DFT results

crystal	symmetry	theory	result
cubic LaYMgZn	F-43m	r2SCAN meta-GGA	interband imaginary permittivity ε″ at 0.5 eV 78; interband imaginary permittivity ε″ at 0.75 eV 34; interband imaginary permittivity ε″ at 1 eV 23; interband imaginary permittivity ε″ at 1.25 eV 23; interband imaginary permittivity ε″ at 1.5 eV 21; interband imaginary permittivity ε″ at 2 eV 19
L12 WCo3	-	r2SCAN meta-GGA	interband imaginary permittivity ε″ at 3 eV 29; interband imaginary permittivity ε″ at 5 eV 8.4
Ti5FeIr4	P4/mmm	r2SCAN meta-GGA	interband imaginary permittivity ε″ at 3 eV 23; interband imaginary permittivity ε″ at 5 eV 14
cubic Gd3Ni6Al2	Im-3m	r2SCAN meta-GGA	interband imaginary permittivity ε″ at 0.5 eV 90; interband imaginary permittivity ε″ at 0.75 eV 57; interband imaginary permittivity ε″ at 1 eV 35; interband imaginary permittivity ε″ at 1.25 eV 26; interband imaginary permittivity ε″ at 1.5 eV 31; interband imaginary permittivity ε″ at 2 eV 25